Formula; Symmetry; Case; Theory; Remark; Isotropic ²⁹Si hyperfine coupling a [MHz]; Axial ²⁹Si hyperfine coupling b (A∥ = a + 2b) [MHz]
4H-SiC; -; Cl atom occupying a C lattice site next to a Mg atom occupying a Si lattice site, 4H polytype, charge 0, spin 1/2, on the hexagonal site of C and the quasi-cubic site of Si, about C1 symmetry, nucleus: Si with 3 C at 1.83 Å, 1 Cl at 2.47 Å and 3 Si at 2.61 to 2.64 Å, with the most spin; DD-PBE0 on HSE06 geometries; the isotropic part lacks core polarization; -99.9; -45.7
diamond cubic Si; #227; S at a substitutional site, charge +1, spin 1/2, about Td symmetry, nucleus: Si with 4 Si at 2.34 to 2.37 Å, 2.34 Å from the atom with the most spin, mean of 12 alike; r2SCAN on HSE06 geometries; the isotropic part lacks core polarization; 6.50; 0.29